Calculated properties

Tl2USnSe4 (space group P2/m) by r2SCAN+rVV10 => volume 29.6 Å³/atom